Calculated properties

GFN1-xTB (tight binding) predicts that CuPt-ordered In0.5Ga0.5P has an atomic volume of 24.1 Å3/atom.